Relaxed structures from a DFT study of a Si vacancy near the interface of Si4O5N2 on Si(001)

They can include metastable forms and reference structures, such as a clean host or a free molecule. Learned potentials proposed many of the starting structures, and made any amorphous part.

A periodic cell (H6N22O54Si153, charge -1, net moment 1 μB), relaxed in r2SCAN:
235
Lattice="11.5491 0 0 0 11.5491 0 -0.5436 -0.5228 28.8671" pbc="T T T"
O 10.925 7.278 0.149
O 0.41 11.332 0.292
O 3.317 11.304 0.318
Si 10.314 11.4 0.495
Si 2.21 3.545 0.65
Si 9.312 3.826 0.559
O 5.167 6.009 0.587
Si 4.587 7.519 0.648
Si 4.96 11.237 0.624
Si 5.207 3.268 0.818
Si 9.484 7.429 0.998
Si 2.287 7.566 1.016
Si 1.859 11.333 1.117
Si 9.572 1.772 1.801
O 5.574 8.059 1.826
Si 5.487 5.217 2.034
Si 1.809 5.503 2.025
Si 9.567 9.56 1.958
Si 5.497 1.444 2.129
Si 1.85 1.811 2.225
Si 9.395 5.494 2.223
Si 5.549 9.647 2.285
Si 1.83 9.405 2.376
Si 7.597 1.702 3.259
Si 11.362 1.839 3.402
Si 11.419 5.525 3.432
Si 7.407 5.579 3.416
Si 7.631 9.631 3.39
Si 3.666 5.535 3.507
Si 11.351 9.432 3.515
Si 3.708 1.705 3.627
Si 3.702 9.545 3.737
Si 7.511 3.624 4.74
Si 7.513 7.584 4.703
Si 7.596 -0.084 4.816
Si 11.37 7.468 4.808
Si 11.374 11.434 4.778
Si 3.712 3.661 4.921
Si 11.389 3.666 4.871
Si 3.712 7.489 4.872
Si 3.653 11.428 5.049
Si 9.424 7.502 6.134
Si 5.658 3.642 6.223
Si 9.424 3.671 6.182
Si 1.747 7.503 6.184
Si 5.654 7.531 6.183
Si 1.676 11.419 6.25
Si 5.67 11.404 6.22
Si 9.491 11.428 6.191
Si 1.761 3.641 6.251
Si 1.714 9.455 7.517
Si 5.631 9.459 7.547
Si 9.47 9.456 7.492
Si 1.761 1.741 7.646
Si 5.644 1.736 7.608
Si 9.462 1.761 7.598
Si 1.746 5.595 7.578
Si 5.659 5.6 7.553
Si 9.42 5.607 7.555
Si 3.646 9.466 8.846
Si 3.701 5.583 8.904
Si 11.359 5.622 8.937
Si 7.572 9.461 8.882
Si 11.373 9.471 8.899
Si 3.727 1.685 8.975
Si 7.536 1.721 8.982
Si -0.163 1.76 8.972
Si 7.53 5.615 8.967
Si 3.666 7.557 10.207
Si -0.133 -0.182 10.32
Si 3.712 3.64 10.276
Si -0.166 3.684 10.304
Si 7.512 3.663 10.295
Si -0.184 7.586 10.284
Si 7.493 7.587 10.284
Si 3.767 11.282 10.346
Si 7.545 11.318 10.34
Si 1.787 3.643 11.64
Si 9.439 3.649 11.624
Si 1.764 7.553 11.633
Si 9.435 7.638 11.632
Si 5.528 7.917 11.567
Si 1.819 -0.2 11.686
Si 9.491 -0.17 11.678
Si 5.603 3.667 11.676
Si 5.675 10.993 11.775
Si 9.47 5.637 12.833
Si 5.535 5.843 12.787
Si 5.6 1.582 12.991
Si 9.452 1.754 13.048
Si 1.765 5.587 12.951
Si 1.773 1.733 13.058
Si 1.853 9.443 13.085
Si 9.402 9.519 13.11
Si 7.495 5.845 14.02
Si -0.213 5.455 14.229
Si 3.714 5.697 14.283
Si -0.172 1.705 14.429
Si 7.491 1.724 14.386
Si 3.716 1.785 14.42
Si -0.146 9.429 14.382
Si 7.43 9.799 14.451
Si 3.699 9.437 14.593
Si 7.313 3.893 15.231
Si -0.136 7.379 15.514
Si 7.484 7.672 15.521
Si 3.636 3.812 15.708
Si -0.181 -0.235 15.809
Si 3.759 -0.108 15.825
Si -0.265 3.624 15.809
Si 3.722 7.467 15.882
Si 7.675 0.009 16.081
Si 9.056 3.897 16.704
Si 9.443 7.136 16.728
Si 5.633 4.47 16.777
Si 5.795 6.823 16.914
Si 1.667 6.874 16.919
Si 1.757 0.194 17.013
H 1.732 1.693 17.035
Si 1.712 4.366 17.035
Si 5.617 -0.026 17.307
N 9.265 5.471 17.37
Si 9.688 0.006 17.488
O 8.312 2.808 17.761
O 1.37 7.847 18.225
O 5.394 10.134 18.227
O 6.046 3.976 18.331
N 5.661 1.367 18.427
N 9.752 7.671 18.38
O 10.265 1.159 18.547
O 2.001 3.711 18.529
O 6.304 6.998 18.478
O 9.493 10.284 18.492
Si 6.913 2.625 18.588
Si 9.698 6.04 18.902
Si 1.856 -0.038 19.346
O 11.131 5.48 19.427
Si 9.388 8.963 19.408
N 3.571 -0.086 19.618
O 3.424 8.685 19.553
Si 4.44 9.958 19.55
Si 1.815 8.389 19.672
Si 4.552 1.34 19.782
Si 7.144 7.08 19.859
Si 10.889 1.342 20.044
N 1.065 1.502 19.959
Si 1.937 3.053 20.012
N 7.803 8.682 20.012
N 1.195 10.004 20.044
O 7.426 2.331 20.092
N 8.495 5.943 20.098
N 3.497 2.546 20.569
O 1.363 7.119 20.672
O 7.567 -0.291 20.812
Si 0.447 5.721 20.786
O 10.378 9.035 20.753
O 5.413 9.717 20.824
O 10.623 0.014 20.924
O 10.172 2.522 20.906
O 1.327 4.315 20.944
H 6.152 6.843 20.91
Si 7.019 9.756 21.068
Si 7.06 1.202 21.22
Si -0.094 10.202 21.168
N 5.381 1.179 21.339
Si 9.021 5.66 21.701
N 10.755 5.877 22.008
H 2.911 0.538 22.083
Si 3.891 1.626 22.064
O 8.63 4.174 22.211
Si 9.261 2.691 22.258
O 8.005 1.671 22.447
O 8.11 6.703 22.545
O 7.322 9.28 22.605
O 0.551 10.361 22.663
Si 7.24 7.821 23.307
O 5.652 7.426 23.361
O 3.962 2.051 23.643
O 10.173 2.464 23.566
H 1.262 4.727 23.715
Si 10.967 6.162 23.697
O 10.812 7.747 24.058
Si 1.017 10.889 24.148
H 7.08 4.387 24.316
N 0.867 5.458 24.292
O 3.239 8.089 24.328
O 2.525 -0.067 24.361
O 9.658 5.537 24.448
O 0.061 0.556 24.607
Si 4.719 7.509 24.68
Si 3.594 1.038 24.905
Si 10.495 1.67 24.931
N 7.844 7.747 24.912
N 0.889 9.485 25.12
N 7.12 4.948 25.156
Si 8.394 6.085 25.305
Si 10.916 8.753 25.332
O 4.923 0.264 25.415
O 4.611 6.022 25.363
O 9.799 9.914 25.421
Si 2.206 8.499 25.534
O 9.219 0.92 25.595
N 5.387 8.613 25.818
Si 1.356 5.542 25.948
O 11.019 2.778 25.973
Si 7.069 8.825 26.031
N 7.282 10.548 26.019
O 3.041 1.946 26.126
Si 5.744 5.138 26.156
O 1.817 7.071 26.201
Si 8.911 11.013 26.235
O 2.487 4.464 26.38
Si 5.939 -0.089 26.649
O 2.968 9.372 26.649
O 10.89 7.909 26.707
N 5.108 3.667 26.783
N 8.879 6.15 26.931
Si 3.413 3.283 27.006
N 0.014 5.25 26.994
Si 4.462 9.092 27.17
O 6.499 1.292 27.292
Si -0.383 3.611 27.342
O 6.304 6.027 27.406
Si 10.469 6.504 27.412
O 7.465 8.373 27.548
O 9.241 11.002 27.826
Si 6.089 2.746 27.921
Si 7.638 6.785 27.942
N 5.109 10.529 27.876
O 0.735 2.828 28.195
O 4.38 7.874 28.213
O 9.898 3.59 28.308
O 7.444 3.438 28.466
H 1.225 7.281 28.525
N 3.202 2.979 28.719

A periodic cell (H6N22O54Si153, charge -3, net moment 1 μB), relaxed in r2SCAN:
235
Lattice="11.5491 0 0 0 11.5491 0 -0.5436 -0.5228 28.8671" pbc="T T T"
O 10.915 7.277 0.147
O 0.402 11.323 0.291
O 3.306 11.288 0.315
Si 10.305 11.395 0.506
Si 9.307 3.821 0.569
O 5.157 6.004 0.591
Si 4.949 11.231 0.636
Si 2.204 3.541 0.66
Si 4.576 7.514 0.654
Si 5.199 3.268 0.83
Si 9.476 7.425 1.007
Si 2.279 7.559 1.033
Si 1.85 11.324 1.124
Si 9.562 1.763 1.81
O 5.577 8.059 1.815
Si 5.475 5.216 2.047
Si 1.797 5.494 2.042
Si 9.556 9.555 1.972
Si 5.485 1.438 2.135
Si 1.843 1.801 2.23
Si 9.383 5.489 2.231
Si 5.541 9.642 2.298
Si 1.819 9.4 2.39
Si 7.584 1.691 3.273
Si 11.355 1.823 3.411
Si 7.395 5.572 3.431
Si 7.619 9.623 3.41
Si 3.656 5.526 3.525
Si 11.401 5.517 3.451
Si 11.34 9.423 3.532
Si 3.697 1.694 3.641
Si 3.693 9.534 3.751
Si 7.498 7.576 4.726
Si 7.496 3.613 4.754
Si 11.352 7.463 4.833
Si 11.36 11.421 4.801
Si 7.582 11.456 4.838
Si 3.7 3.648 4.939
Si 11.371 3.648 4.877
Si 3.7 7.481 4.893
Si 3.645 11.417 5.066
Si 5.647 3.626 6.247
Si 9.408 3.643 6.191
Si 1.733 7.499 6.207
Si 5.64 7.524 6.21
Si 9.404 7.497 6.164
Si 5.657 11.391 6.249
Si 9.474 11.414 6.218
Si 1.739 3.632 6.257
Si 1.668 11.406 6.271
Si 9.428 9.451 7.538
Si 5.627 1.722 7.64
Si 9.416 1.741 7.63
Si 1.74 5.581 7.588
Si 5.653 5.586 7.573
Si 9.415 5.579 7.555
Si 1.711 9.446 7.553
Si 5.614 9.448 7.586
Si 1.74 1.738 7.657
Si 3.69 5.585 8.924
Si 11.35 5.615 8.945
Si 3.639 9.466 8.902
Si 11.353 9.469 8.917
Si 7.5 1.648 9.049
Si 3.695 1.669 8.992
Si 11.356 1.753 8.977
Si 7.541 5.582 8.972
Si 7.531 9.45 8.957
Si 3.71 7.54 10.246
Si -0.195 -0.178 10.336
Si 3.712 3.633 10.283
Si 7.5 3.629 10.303
Si -0.175 3.678 10.312
Si 7.48 7.527 10.3
Si -0.181 7.579 10.298
Si 3.747 11.3 10.392
Si 7.385 11.268 10.482
Si 1.784 3.65 11.644
Si 9.429 3.635 11.633
Si 1.78 7.577 11.634
Si 9.434 7.631 11.638
Si 5.568 7.876 11.639
Si 1.767 -0.193 11.675
Si 9.422 -0.192 11.695
Si 5.602 3.636 11.7
Si 5.478 10.877 12.037
Si 5.552 5.791 12.746
Si 9.476 5.627 12.837
Si 1.781 5.605 12.943
Si 5.563 1.585 12.984
Si 1.767 1.739 13.061
Si 9.434 1.741 13.06
Si 1.887 9.47 13.089
Si 9.407 9.506 13.142
Si 7.497 5.835 14.019
Si -0.196 5.465 14.223
Si 3.744 5.734 14.262
Si -0.115 9.433 14.348
Si 3.993 9.601 14.255
Si -0.175 1.714 14.431
Si 7.463 1.72 14.384
Si 3.713 1.831 14.433
Si 7.401 9.766 14.419
Si 7.335 3.887 15.238
Si -0.096 7.397 15.501
Si 7.546 7.674 15.514
Si 3.649 3.857 15.697
Si 3.808 7.62 15.736
Si -0.181 -0.24 15.798
Si 3.775 -0.113 15.766
Si -0.238 3.641 15.81
Si 7.682 -0.019 16.055
Si 9.081 3.904 16.702
Si 9.484 7.137 16.709
Si 5.65 4.5 16.766
Si 1.77 6.948 16.844
Si 5.814 6.858 16.866
Si 1.781 0.193 16.972
H 1.754 1.693 17.026
Si 1.75 4.424 17.018
Si 5.62 -0.01 17.268
N 9.293 5.476 17.37
Si 9.681 0.021 17.469
O 8.335 2.834 17.785
O 1.429 7.877 18.186
O 5.401 10.16 18.222
O 6.055 4 18.332
N 5.675 1.383 18.42
N 9.778 7.681 18.379
O 10.276 1.168 18.546
O 2.022 3.763 18.529
O 6.304 7.03 18.457
O 9.517 10.305 18.501
Si 6.922 2.647 18.576
Si 9.711 6.052 18.89
Si 1.866 -0.018 19.305
O 11.134 5.479 19.433
Si 9.407 8.977 19.393
Si 4.452 9.982 19.539
N 3.577 -0.066 19.62
Si 1.832 8.409 19.642
O 3.443 8.705 19.576
Si 4.564 1.356 19.764
Si 7.15 7.102 19.826
N 1.08 1.529 19.943
Si 10.907 1.358 20.029
Si 1.951 3.08 19.993
N 7.821 8.698 20.005
N 1.205 10.021 20.024
O 7.425 2.353 20.093
N 8.501 5.963 20.089
N 3.508 2.565 20.564
O 1.365 7.14 20.649
O 7.585 -0.275 20.823
Si 0.459 5.738 20.774
O 10.386 9.053 20.755
O 5.428 9.742 20.818
O 10.654 0.038 20.933
O 10.185 2.533 20.906
H 6.169 6.866 20.891
O 1.343 4.337 20.951
Si 7.033 9.77 21.054
Si -0.076 10.215 21.147
Si 7.064 1.219 21.21
N 5.386 1.187 21.336
Si 9.027 5.674 21.682
Si 3.893 1.636 22.047
N 10.763 5.894 22.004
H 2.906 0.554 22.077
Si 9.267 2.701 22.246
O 8.645 4.189 22.207
O 8.005 1.69 22.445
O 8.115 6.702 22.552
O 7.324 9.283 22.598
O 0.566 10.356 22.656
Si 7.24 7.826 23.295
O 5.651 7.43 23.36
O 3.965 2.052 23.636
O 10.167 2.471 23.569
H 1.304 4.784 23.688
Si 10.965 6.168 23.69
O 10.805 7.752 24.058
Si 1.016 10.889 24.137
H 7.078 4.395 24.31
N 0.862 5.462 24.294
O 3.235 8.084 24.33
O 2.52 -0.062 24.36
O 9.662 5.543 24.454
O 0.053 0.552 24.599
Si 4.718 7.509 24.679
Si 3.593 1.045 24.897
Si 10.49 1.67 24.926
N 7.838 7.752 24.908
N 0.886 9.488 25.119
N 7.119 4.95 25.154
Si 8.392 6.091 25.3
Si 10.914 8.755 25.332
O 4.916 0.263 25.417
O 4.611 6.02 25.359
O 9.794 9.914 25.426
Si 2.201 8.499 25.534
O 9.216 0.917 25.595
N 5.381 8.612 25.82
Si 1.35 5.542 25.949
O 11.015 2.77 25.977
Si 7.063 8.826 26.029
N 7.275 10.549 26.021
O 3.039 1.953 26.12
Si 5.743 5.136 26.157
O 1.814 7.072 26.204
Si 8.905 11.013 26.241
O 2.484 4.468 26.381
O 2.965 9.373 26.645
Si 5.929 -0.091 26.655
O 10.889 7.908 26.706
N 5.104 3.668 26.787
N 8.873 6.155 26.927
Si 3.408 3.283 27.011
N 0.006 5.248 26.99
Si 4.455 9.087 27.176
O 6.486 1.29 27.295
Si -0.388 3.607 27.346
O 6.302 6.027 27.404
Si 10.462 6.504 27.413
O 7.459 8.372 27.545
O 9.235 10.999 27.83
Si 6.081 2.746 27.932
Si 7.635 6.786 27.946
N 5.102 10.523 27.88
O 0.735 2.83 28.194
O 4.364 7.861 28.206
O 9.893 3.587 28.311
O 7.444 3.432 28.461
H 1.221 7.267 28.538
N 3.196 2.977 28.721

A periodic cell (H6N22O54Si153, charge +1, net moment 1 μB), relaxed in r2SCAN:
235
Lattice="11.5491 0 0 0 11.5491 0 -0.5436 -0.5228 28.8671" pbc="T T T"
O 10.925 7.312 0.178
O 0.397 11.379 0.315
O 3.303 11.355 0.332
Si 10.302 11.438 0.502
Si 2.202 3.565 0.64
Si 9.306 3.858 0.576
O 5.137 6.044 0.602
Si 4.947 11.27 0.62
Si 4.568 7.558 0.662
Si 5.203 3.294 0.825
Si 9.477 7.467 1.011
Si 2.265 7.618 1.018
Si 1.847 11.379 1.131
Si 9.556 1.812 1.823
O 5.538 8.093 1.86
Si 5.462 5.253 2.041
Si 1.787 5.547 2.014
Si 9.548 9.604 1.965
Si 5.482 1.476 2.146
Si 1.83 1.858 2.244
Si 9.374 5.537 2.236
Si 5.525 9.689 2.291
Si 1.812 9.451 2.389
Si 7.576 1.756 3.273
Si 11.342 1.9 3.426
Si 7.381 5.639 3.419
Si 11.397 5.591 3.433
Si 7.609 9.689 3.393
Si 3.637 5.59 3.507
Si 11.328 9.496 3.524
Si 3.692 1.761 3.638
Si 3.681 9.605 3.748
Si 7.479 3.692 4.747
Si 7.48 7.648 4.707
Si 11.344 -0.058 4.798
Si 7.566 -0.028 4.826
Si 11.338 7.537 4.818
Si 3.681 3.725 4.925
Si 11.356 3.749 4.882
Si 3.683 7.549 4.877
Si 3.625 -0.061 5.061
Si 9.385 7.583 6.143
Si 5.641 -0.073 6.231
Si 9.454 -0.051 6.21
Si 5.626 3.723 6.228
Si 9.384 3.76 6.191
Si 1.718 7.579 6.189
Si 5.623 7.601 6.191
Si 1.65 -0.062 6.263
Si 1.729 3.732 6.25
Si 1.688 9.524 7.534
Si 9.406 9.531 7.52
Si 1.703 1.833 7.627
Si 5.604 1.819 7.604
Si 9.417 1.847 7.598
Si 1.724 5.683 7.59
Si 5.622 5.68 7.567
Si 9.368 5.704 7.573
Si 5.594 9.531 7.557
Si 3.66 1.821 8.933
Si 3.677 5.696 8.932
Si 11.325 5.68 8.928
Si 11.333 9.542 8.896
Si 3.623 9.554 8.872
Si 7.502 9.554 8.936
Si 7.496 1.827 8.98
Si 11.341 1.853 8.971
Si 7.478 5.722 9.002
Si 3.644 -0.107 10.278
Si 11.315 -0.106 10.297
Si 3.667 3.744 10.28
Si 7.492 3.76 10.306
Si 11.35 3.766 10.32
Si 11.306 7.648 10.256
Si 3.635 7.669 10.267
Si 7.474 -0.103 10.354
Si 7.429 7.691 10.357
Si 9.412 3.692 11.644
Si 1.707 7.593 11.629
Si 9.412 7.643 11.632
Si 1.738 -0.062 11.657
Si 5.507 -0.072 11.717
Si 9.422 -0.108 11.701
Si 1.758 3.751 11.655
Si 5.568 3.803 11.659
Si 5.462 7.837 11.745
Si 9.454 5.663 12.864
Si 5.497 5.82 12.889
Si 1.554 9.541 12.915
Si 5.55 1.859 13.026
Si 1.75 5.675 13.006
Si 1.719 1.832 13.061
Si 9.428 1.798 13.081
Si 9.381 9.521 13.055
Si 5.404 9.751 13.335
Si 7.488 5.838 14.063
Si -0.232 5.48 14.259
Si 7.461 1.751 14.396
Si 3.649 1.989 14.38
Si 3.683 5.91 14.37
Si -0.216 9.439 14.435
Si -0.184 1.734 14.457
Si 7.502 9.636 14.547
Si 7.304 3.899 15.271
Si -0.124 7.382 15.563
Si 3.924 10.123 15.641
Si 3.583 3.943 15.707
Si 7.508 7.569 15.654
Si -0.112 -0.22 15.816
Si -0.279 3.641 15.833
Si 7.669 -0.033 16.038
Si 3.767 7.669 16.079
H 2.488 1.168 16.714
Si 9.044 3.864 16.727
Si 2.01 -0.256 16.823
Si 5.601 4.441 16.796
Si 9.484 7.082 16.812
Si 5.775 6.781 17.033
Si 1.694 6.899 16.975
Si 1.689 4.392 17.053
Si 5.641 -0.283 17.289
N 9.279 5.416 17.424
Si 9.718 -0.086 17.479
O 8.273 2.708 17.687
N 5.619 1.197 18.316
O 5.984 3.828 18.303
O 1.319 7.806 18.291
O 5.454 9.967 18.315
N 9.793 7.599 18.449
O 10.21 1.1 18.515
Si 6.872 2.481 18.506
O 2.003 3.637 18.482
O 9.488 10.189 18.457
O 6.304 6.884 18.579
Si 9.717 5.967 18.968
Si 1.884 -0.185 19.275
O 11.149 5.388 19.46
Si 9.4 8.903 19.451
N 3.585 -0.219 19.594
O 3.429 8.565 19.606
Si 4.455 9.829 19.623
Si 4.55 1.215 19.733
Si 1.814 8.297 19.741
N 1.079 1.385 19.797
Si 7.167 7 19.946
Si 10.899 1.277 19.991
O 7.411 2.189 19.994
Si 1.949 2.951 19.954
N 7.816 8.607 20.04
N 1.205 9.924 20.065
N 8.514 5.869 20.152
N 3.502 2.432 20.5
O 1.384 7.01 20.715
Si 0.465 5.611 20.825
O 10.383 9.005 20.788
O 7.577 11.167 20.788
O 10.633 -0.036 20.881
O 10.21 2.468 20.864
O 1.338 4.188 20.92
O 5.42 9.617 20.899
H 6.179 6.779 21
Si 7.036 9.678 21.106
Si 7.074 1.113 21.178
Si -0.08 10.171 21.191
N 5.392 1.088 21.282
Si 9.044 5.591 21.758
Si 3.908 1.548 22.026
N 10.78 5.801 22.046
H 2.926 0.461 22.056
Si 9.297 2.619 22.23
O 8.65 4.095 22.22
O 8.034 1.603 22.379
O 8.132 6.646 22.586
O 7.375 9.23 22.635
O 0.552 10.382 22.677
Si 7.265 7.776 23.345
O 5.673 7.408 23.383
O 10.209 2.392 23.534
O 3.986 2.006 23.592
Si 10.985 6.136 23.733
H 1.262 4.684 23.782
O 10.82 7.726 24.068
Si 1.031 10.887 24.174
N 0.887 5.449 24.327
O 3.25 8.083 24.34
O 2.543 -0.077 24.359
H 7.101 4.35 24.368
O 9.672 5.512 24.48
O 0.092 0.552 24.666
Si 4.729 7.505 24.697
Si 3.613 1.035 24.89
Si 10.507 1.66 24.942
N 7.861 7.727 24.947
N 0.895 9.473 25.121
N 7.131 4.938 25.189
Si 8.41 6.064 25.342
Si 10.921 8.744 25.338
O 4.944 0.276 25.415
O 4.619 6.022 25.385
O 9.807 9.909 25.431
Si 2.217 8.498 25.544
O 9.222 0.916 25.59
N 5.397 8.616 25.83
O 10.985 2.804 25.97
Si 1.368 5.551 25.983
Si 7.079 8.825 26.045
N 7.289 10.548 26.029
O 3.057 1.965 26.095
Si 5.751 5.142 26.179
O 1.829 7.079 26.229
Si 8.917 11.013 26.239
O 2.495 4.473 26.408
Si 5.952 -0.077 26.654
O 10.893 7.909 26.719
O 2.975 9.386 26.652
N 5.114 3.669 26.8
Si 3.42 3.283 27.005
N 0.023 5.259 27.028
N 8.887 6.142 26.97
Si 4.468 9.11 27.174
O 6.51 1.299 27.311
Si -0.389 3.619 27.349
O 6.305 6.034 27.432
Si 10.475 6.514 27.441
O 7.471 8.382 27.566
O 9.239 11.026 27.835
Si 6.096 2.754 27.931
N 5.106 10.552 27.883
Si 7.638 6.795 27.96
O 0.734 2.822 28.185
O 4.387 7.906 28.234
O 9.912 3.601 28.346
O 7.445 3.457 28.48
H 1.205 7.354 28.532
N 3.2 2.981 28.724

A periodic cell (H6N22O54Si153, charge +1, net moment 1 μB), relaxed in r2SCAN:
235
Lattice="11.5491 0 0 0 11.5491 0 -0.5436 -0.5228 28.8671" pbc="T T T"
O 10.91 7.3 0.169
O 3.303 11.332 0.318
O 0.394 11.353 0.294
Si 10.299 11.423 0.483
Si 2.196 3.558 0.645
Si 9.295 3.851 0.572
O 5.148 6.026 0.59
Si 4.569 7.537 0.648
Si 4.945 11.254 0.615
Si 5.202 3.284 0.823
Si 9.462 7.452 1
Si 2.267 7.593 1.002
Si 1.844 11.355 1.11
Si 9.554 1.791 1.8
O 5.537 8.071 1.848
Si 9.543 9.587 1.947
Si 5.466 5.239 2.033
Si 1.784 5.53 2.008
Si 5.481 1.457 2.13
Si 1.83 1.83 2.224
Si 9.366 5.523 2.228
Si 5.524 9.667 2.28
Si 1.812 9.425 2.368
Si 7.578 1.724 3.25
Si 11.343 1.864 3.398
Si 7.379 5.613 3.413
Si 11.393 5.565 3.415
Si 7.609 9.66 3.377
Si 3.637 5.564 3.494
Si 11.329 9.462 3.499
Si 3.689 1.728 3.619
Si 3.678 9.573 3.733
Si 7.485 3.652 4.719
Si 7.485 7.619 4.693
Si 7.571 -0.06 4.805
Si 11.363 3.708 4.845
Si 11.343 7.505 4.797
Si 11.351 11.454 4.77
Si 3.684 3.69 4.902
Si 3.686 7.518 4.863
Si 3.628 11.455 5.044
Si 9.398 3.706 6.149
Si 9.393 7.539 6.121
Si 1.651 -0.105 6.242
Si 9.463 -0.096 6.179
Si 1.727 3.687 6.219
Si 5.633 3.677 6.196
Si 1.72 7.54 6.172
Si 5.63 7.562 6.173
Si 5.647 11.436 6.208
Si 5.638 5.627 7.533
Si 9.398 5.638 7.525
Si 1.693 9.482 7.518
Si 5.604 9.491 7.535
Si 9.429 9.488 7.49
Si 1.703 1.791 7.599
Si 5.613 1.778 7.577
Si 9.435 1.799 7.561
Si 1.726 5.631 7.558
Si 3.634 9.507 8.848
Si 3.663 1.775 8.895
Si 7.515 1.772 8.938
Si 11.344 1.794 8.948
Si 3.684 5.631 8.885
Si 7.516 5.632 8.94
Si 11.334 5.636 8.905
Si 7.525 9.502 8.896
Si 11.338 9.498 8.886
Si 3.642 -0.145 10.244
Si 3.673 3.69 10.247
Si 3.643 7.593 10.209
Si 11.341 7.598 10.243
Si 7.505 -0.155 10.312
Si 11.343 -0.153 10.296
Si 7.513 3.689 10.28
Si 11.354 3.71 10.284
Si 7.516 7.594 10.259
Si 5.524 -0.146 11.649
Si 9.43 3.646 11.629
Si 1.755 3.678 11.614
Si 5.582 3.694 11.623
Si 1.733 7.57 11.607
Si 9.439 7.604 11.616
Si 5.548 7.683 11.582
Si 1.755 -0.151 11.653
Si 9.431 -0.147 11.685
Si 9.474 5.621 12.848
Si 5.551 5.721 12.821
Si 1.724 5.614 12.936
Si 1.719 1.772 13.027
Si 5.555 1.764 13.014
Si 1.82 9.468 12.986
Si 9.405 9.489 13.049
Si 9.439 1.761 13.078
Si 5.484 9.534 13.063
Si 7.509 5.789 14.05
Si 3.685 5.764 14.234
Si -0.218 5.449 14.259
Si 7.462 1.733 14.394
Si 3.638 1.917 14.378
Si -0.13 9.425 14.366
Si -0.167 1.705 14.458
Si 7.449 9.636 14.506
Si 7.332 3.875 15.297
Si -0.135 7.385 15.524
Si 7.534 7.569 15.59
Si 3.583 3.907 15.677
Si -0.181 -0.262 15.811
Si -0.286 3.614 15.838
Si 3.725 7.248 16.035
Si 7.598 -0.018 16.051
Si 3.602 0.642 16.329
Si 9.059 3.873 16.779
Si 5.601 4.428 16.804
Si 9.489 7.104 16.794
Si 5.847 6.8 16.995
Si 1.608 6.875 16.993
Si 1.742 11.034 17.042
Si 1.681 4.356 17.063
H 3.361 1.783 17.293
Si 5.612 -0.016 17.375
N 9.297 5.446 17.418
Si 9.676 -0.059 17.474
O 8.313 2.803 17.84
O 5.36 10.083 18.171
O 5.994 3.907 18.336
O 1.324 7.81 18.302
N 9.784 7.638 18.429
O 10.227 1.113 18.51
O 1.994 3.661 18.516
O 6.323 6.943 18.543
O 9.474 10.224 18.465
N 5.772 1.289 18.555
Si 6.926 2.609 18.684
Si 9.72 6.01 18.963
Si 1.858 -0.122 19.369
Si 9.399 8.936 19.445
O 11.155 5.444 19.46
O 3.429 8.63 19.544
Si 4.44 9.909 19.532
N 3.581 -0.127 19.602
Si 1.825 8.339 19.749
Si 4.571 1.286 19.839
N 1.064 1.44 19.881
Si 7.169 7.056 19.934
Si 10.879 1.299 20.009
Si 1.943 2.994 20.007
N 7.812 8.665 20.029
N 8.509 5.914 20.141
N 1.225 9.947 20.145
O 7.406 2.395 20.205
N 3.498 2.497 20.574
O 1.4 7.052 20.724
O 7.561 -0.289 20.814
Si 0.464 5.664 20.833
O 10.382 9.013 20.784
O 5.426 9.693 20.791
O 10.62 -0.03 20.876
O 10.175 2.478 20.881
O 1.329 4.243 20.945
H 6.158 6.828 20.963
Si 7.025 9.752 21.08
Si -0.096 10.181 21.222
Si 7.059 1.194 21.281
N 5.375 1.141 21.403
Si 9.035 5.629 21.753
N 10.771 5.847 22.04
H 2.895 0.519 22.098
Si 3.877 1.608 22.103
O 8.655 4.135 22.232
Si 9.291 2.653 22.264
O 8.042 1.626 22.489
O 8.111 6.691 22.558
O 7.321 9.27 22.609
O 0.5 10.406 22.718
Si 7.238 7.812 23.325
O 5.65 7.426 23.367
O 10.238 2.433 23.545
O 3.929 2.061 23.666
Si 10.976 6.156 23.731
H 1.226 4.674 23.782
O 10.82 7.743 24.073
Si 1.011 10.903 24.204
H 7.085 4.368 24.344
N 0.873 5.455 24.322
O 3.232 8.094 24.337
O 2.527 -0.071 24.382
O 9.652 5.535 24.457
O 0.086 0.574 24.702
Si 4.712 7.512 24.687
Si 3.583 1.043 24.934
N 7.846 7.748 24.924
Si 10.496 1.682 24.953
N 0.884 9.486 25.144
N 7.114 4.952 25.169
Si 8.391 6.082 25.323
Si 10.91 8.757 25.346
O 4.925 0.283 25.423
O 4.603 6.026 25.37
O 9.795 9.922 25.417
Si 2.205 8.505 25.549
O 9.202 0.931 25.575
N 5.386 8.619 25.82
O 10.963 2.819 25.987
Si 1.357 5.554 25.978
Si 7.067 8.834 26.035
N 7.277 10.556 26.018
O 3.029 1.948 26.153
Si 5.735 5.144 26.164
O 1.816 7.082 26.222
Si 8.904 11.025 26.224
O 2.483 4.473 26.404
Si 5.941 -0.076 26.654
O 10.875 7.921 26.724
O 2.969 9.383 26.658
N 5.101 3.671 26.792
N 8.873 6.152 26.948
Si 3.407 3.29 27.02
N 0.013 5.268 27.024
Si 4.464 9.104 27.171
O 6.502 1.3 27.306
Si -0.396 3.631 27.361
O 6.293 6.037 27.414
Si 10.46 6.518 27.432
O 7.461 8.384 27.553
O 9.233 11.028 27.817
Si 6.087 2.756 27.923
Si 7.625 6.796 27.945
N 5.107 10.543 27.88
O 0.731 2.829 28.186
O 4.387 7.894 28.224
O 9.91 3.622 28.36
O 7.441 3.455 28.465
H 1.201 7.324 28.518
N 3.195 2.991 28.735
